DFT results

Task: estimate the harmonic transition-state theory on RPBE//rev-vdW-DF2 result for the reaction Ir(MeCp)(cod)* → Ir(cyclo[CCH2CH2CHCHCH2CH2CH])(MeCp)* + H* on Ir(111) precovered with 7.4 O per nm² (1.61 nm² cell, cod: 1,5-cyclooctadiene) (remark: any barrier to entering the layer is left out; may be too fast, as any rise to the separated fragments isn't counted).
Answer: log10 of the reaction probability per collision from the gas (300 °C, if the layer doesn't block it) -22.8

Task: estimate the r2SCAN meta-GGA result for an O atom (bonded to 1 In, 1 Ga and 1 Zn; 2.71 Å from the defect) at interstitial H (charge -1; as H on metal; nearest metals In at 1.9 Å, In at 2.0 Å, Ga at 2.7 Å, In at 3.1 Å and Zn at 3.2 Å) in amorphous In-Ga-Zn oxide (In:Ga:Zn = 2:3:1) (remark: such values missed their lab check; a learned potential made the glass; usually not the lowest form at this charge; includes a lasting rearrangement of the glass).
Answer: quadrupole coupling C_Q of ¹⁷O 5.25 MHz and field-gradient asymmetry η 0.46

Q: What does r2SCAN on r2SCAN+rVV10 geometries give for a surface N atom (bonded to 3 Si; 2.0 Å below the adsorbate-free surface's top heavy atom; N-Si 1.74 to 1.77 Å; one of 2 alike) beside reacted SiH4 (split into SiH3 (on N) and H (on Si)) on clean β-Si3N4(10-10) surface (adsorption density 0.76 nm⁻²) (remark: other products may be lower)?
A: The Bader charge of N (ground state) is -2.32 e, the Bader charge of N (with the core hole, counting its charge) is -1.74 e and the range of the initial-state N 1s shifts over the like atoms (highest less lowest) is 0.30 eV.

Task: estimate the transition-state theory on HSE06-D3(BJ)//r2SCAN+rVV10 result for the etch step (*C)3CH + CH3(g) → (*C)3C• + CH4(g) (CH3• taking H) on diamond(111) with one H on each top C atom (0.88 nm² supercell) (remark: this method missed its lab check on barriers; semilocal DFT tends to lower or remove radicals' barriers).
Answer: log10 of the rate of crossing the barrier in s⁻¹ (from the gas at 1 Torr, per free site, 25 °C) 0.0, log10 of the rate of crossing the barrier in s⁻¹ (from the gas at 1 Torr, per free site, 250 °C) 1.7, log10 of the rate of crossing the barrier in s⁻¹ (from the gas at 1 Torr, per free site, 600 °C) 2.7 and log10 of the rate constant of crossing the barrier in s⁻¹ (from the adsorbed state, 25 °C) 6.7

Q: What does PBE0-D3(BJ)//ωB97X-D3(BJ) give for the gas-phase protolysis B(CH3)3 + CH3CH2OH → B(CH3)2(OCH2CH3) + CH4?
A: The reaction enthalpy at 298 K is -137.9 kJ/mol.

Task: estimate the rev-vdW-DF2//r2SCAN+rVV10 result for the reaction O(surface) + Cl2(g) → 2 Cl(surface) + 1/2 O2(g) on surface obtained from clean α-Al2O3(1-102) by exchanging 1.6 O/nm² for 2 Cl apiece (surface unit cell of 1.22 nm²) (remark: not checked against measurements; a rebuilt layer, which a real surface needn't reach).
Answer: mean reaction energy (from zero up to this coverage) -0.50 eV

Q: What does ωB97M-V//ωB97X-D3(BJ) give for the reactant complex of the gas-phase abstraction Ru(CH2CHCHCH2)(PhEt) + F → Ru(cyclo[C(CHCH3)CHCHCHCHCH])(CH2CHCHCH2) + HF (doublet; PhEt: ethylbenzene) (remark: not checked against measurements)?
A: The enthalpy at 298 K relative to the separated reactants is -243.4 kJ/mol.

Task: estimate the DD-r2SCAN result for Cd on Ga's site next to Cd on Ga's site in wurtzite GaN (space group P63mc) (in its lowest form at each charge) (remark: not checked against measurements).
Answer: transition level above valence band (0/-1) 0.67 eV, pressure coefficient of the transition level's height above the valence band (0/-1) 1 meV/GPa and pressure coefficient of the transition level's depth below the conduction band (0/-1) 36 meV/GPa

Q: What does r2SCAN meta-GGA give for an O atom (bonded to 2 Ga and 1 Zn; 2.79 Å from the defect) at an O vacancy holding two H (charge 0; as two H on metals; the missing O was bonded to 3 Ga; nearest metals Ga at 1.8 Å, Ga at 2.1 Å, Ga at 2.2 Å, Zn at 3.4 Å and Ga at 3.5 Å) in gallium zinc oxide (amorphous, 2 Ga per 1 Zn) (remark: such values missed their lab check; a learned potential made the glass)?
A: The quadrupole coupling C_Q of ¹⁷O is 4.24 MHz and the field-gradient asymmetry η is 0.40.

Task: estimate the detailed balance with unit sticking on r2SCAN+rVV10//rev-vdW-DF2 result for AlClF2 adsorbed on the Al-terminated NiAl(100) surface (remark: the same calculation in rev-vdW-DF2 missed its lab check on binding energies).
Answer: log10 of the desorption rate constant in s⁻¹ (200 °C) -15.1, log10 of the desorption rate constant in s⁻¹ (300 °C) -9.5 and log10 of the desorption rate constant in s⁻¹ (400 °C) -5.6

Q: What does r2SCAN meta-GGA give for an In atom (with a share of the trapped electrons; neighbours O at 2.14, 2.20, 2.21, 2.24 and 2.65 Å; nearest metal In at 2.67 Å; 5.9 Å from the defect) at interstitial H (charge -1; as a hydroxyl; nearest metals Ga at 2.4 Å, Zn at 2.4 Å, In at 2.5 Å, In at 2.8 Å and Ga at 3.3 Å) in amorphous InGaZnO4 (cooled at 3 K/ps) (remark: not checked against measurements; a learned potential made the glass; it may ionize in a larger cell; metals trap two of the electrons, and in HSE06 such forms are almost never as stable as charge +1; includes a lasting rearrangement of the glass; without the cell's charged background, about 0.2 eV higher per unit of positive charge; with the core hole its sign may differ)?
A: The initial-state In 1s binding-energy shift (relative to its element's mean in the defect-free film) is 0.10 eV and the initial-state In 1s binding-energy shift (relative to the same atom without the defect) is -0.38 eV.

Task: estimate the RPBE//rev-vdW-DF2 result for COOH(ads) on Mo(110) with an initial acetylacetonate coverage of 2.3 per nm² (1.75 nm² cell, acac: acetylacetonate) (remark: the same calculation in rev-vdW-DF2 missed its lab check on clean surfaces; the layer has a lower arrangement that the search missed; the clean surface's cell may differ in width).
Answer: change in adsorption energy from the clean surface (positive if weaker) 0.60 eV

Task: estimate the r2SCAN meta-GGA result for vacancy-mediated titanium diffusion in molybdenum monocarbide (space group P-6m2, no. 187) (substitutional on the Mo site, paired with V_Mo) (remark: not checked against measurements; activation energies built on it missed their lab check).
Answer: migration barrier (within the (001) plane) 3.01 eV, upper bound on the migration barrier (in all three dimensions) 3.34 eV and top of the highest hop in which the guest moves (above the lowest guest-vacancy pair) 1.74 eV

Q: What does r2SCAN with HSE06 band edges + a hydrogenic model with r2SCAN's band mass give for selenium on the phosphorus site in ordered In0.25Al0.75P (space group P-43m, no. 215) (atomically ordered alloy, growth limit most favourable to defect formation, selenium and phosphorus chemical potentials of -0.83 and -0.22 eV, respectively, measured from the elements) (remark: not checked against measurements)?
A: The formation energy with Fermi level at valence band top (charge 0) is 1.39 eV.

Q: What does HSE06 hybrid DFT give for substitutional N on an O site with added H near the amorphous Al2O3/amorphous InGaZnO4 interface (within non-crystalline InGaZnO4, 6.6 Å from interface no. 2) (remark: one site in one model; includes a wider rearrangement of the stack; an unsure charge correction; the passivant doesn't stay bonded at the defect; its depth differs with its charge; not checked against measurements)?
A: The passivation reaction energy (negative if exothermic) exchanging atoms with H2 molecules (Fermi level at mid-gap of amorphous InGaZnO4) is -1.76 eV.

Q: What does rev-vdW-DF2 on r2SCAN+rVV10 geometries give for one Ar atom in x = 1.5 composition of a-SiOₓ modeled by Si44O66 (at one cell's bottleneck, in a ring of 6 Si and 6 O atoms, centred 1.95 Å from the nearest atom of the undisturbed glass, closest contact Ar to O 2.48 Å) (remark: not checked against measurements; the glass is a bond-switching model)?
A: The barrier to permeation (highest point of the easiest path through the glass, relative to the free gas) is 2.13 eV and the barrier to diffusion (highest point of the easiest path through the glass, relative to the lowest site) is 2.42 eV.

Q: What does r2SCAN on r2SCAN+rVV10 geometries give for I-doped 2H-MoSe2 (P63/mmc) with 1% of Se sites substituted (3.2×10²⁰ cm⁻³) (bulk layered host at its undoped r2SCAN+rVV10 lattice constants, regularly spaced neutral dopants, without spin-orbit effects) (remark: not checked against measurements)?
A: The magnetic moment per dopant is 0.28 μB, the magnetic moment on I is 0.01 μB and the magnetic moment on I's neighbors is 0.21 μB.

Task: estimate the RPBE result for vacancy-mediated tungsten diffusion on the tantalum sublattice in rocksalt tantalum carbide (space group Fm-3m, no. 225) (path: the lowest for long-range travel) (remark: not checked against measurements).
Answer: migration barrier 4.85 eV

Q: What does optB88-vdW on rev-vdW-DF2 geometries give for an ordered monolayer of the sulfonic acid C10H5F17O3S (R-SO3H → RSO3* + ½ H2, R = 1H,1H,2H,2H-perfluorodecyl) on unmodified platinum (111) (1-molecule cell, 2.5 molecules/nm²) (remark: this kind of calculation missed its lab check; such changes were mostly too negative; noisy by about 0.05 eV)?
A: The change in work function on coating is -0.37 eV.

Task: estimate the r2SCAN+rVV10//rev-vdW-DF2 result for the reaction Si2H6* + Br* → SiH3SiH2* + HBr* on Si-terminated HfSi(210) (axes b < c < a) (remark: the same calculation in rev-vdW-DF2 missed its lab check; an adsorbate has partly split).
Answer: activation barrier from the separately adsorbed reactants 1.84 eV

Q: What does HSE06 on r2SCAN geometries give for Ti substituting for Al at an undissociated basal screw dislocation in aluminum nitride (space group P63mc, no. 186) (Burgers vector 1/3⟨11-20⟩, line along ⟨11-20⟩, core structure: shuffle set, in the middle of a six-membered ring, one defect per 12.4 Å of line) (remark: not checked against measurements)?
A: The most stable charge state (at the core, Fermi level at mid-gap) is 1 e, the most stable charge state (in the bulk, Fermi level at mid-gap) is 1 e, the transition level above the bulk valence band (+1/0, at the core) is 2.89 eV, the transition level above the bulk valence band (0/-1, at the core) is 4.37 eV, the transition level above the bulk valence band (+1/0, in the bulk) is 3.55 eV and the transition level above the bulk valence band (0/-1, in the bulk) is 4.93 eV.

Q: What does r2SCAN molecular dynamics give for the recoil ejection of O from the surface of chlorinated HfO2(-111) (monoclinic) with 2.3 terminal Cl and 6.9 bridging Cl per square nanometre (PKA: O, 3 O-Hf bonds to the surface, depth 2.20 Å below the highest atom, recoil energy 14.02 eV at polar angle 50° from the outward normal, random unblocked azimuth, 1.31 nm² cell, 0 K, single MD trajectory) (remark: may be off, as the trajectory didn't conserve energy well)?
A: The kinetic energy of the O along the normal (at 91.66 fs) is 0.80 eV, the kinetic energy of the O along the normal (at 111.91 fs) is 0.50 eV, the kinetic energy of the O along the normal (at 131.94 fs) is 0.52 eV and the kinetic energy of the O along the normal (at 152.13 fs) is 0.51 eV.

Task: estimate the rev-vdW-DF2 result for the reaction Si2H6* → SiH3SiH2* + H* on Co/Si-terminated CoSi(100) precovered with 1.9 (Cp) per nm² (1.56 nm² surface supercell) (remark: this method missed its lab check on clean surfaces' barriers; the clean surface's value is doubtful; the clean surface's cell may differ in width).
Answer: energy of the transition state less that on the clean surface, both relative to the gas -0.09 eV

Task: estimate the HSE06 ΔSCF on r2SCAN geometries result for As on Ga's site in zinc-blende GaP (space group F-43m) (charge +2, atom: Ga with 4 P at 2.34 to 2.42 Å, 3.9 Å from the defect) (remark: such values missed their lab check, which had only other elements; metastable, as the same atoms form a lower defect; one k-point can split like atoms by about 0.3 eV).
Answer: core-level Ga 2p binding-energy shift (relative to the perfect crystal) 0.66 eV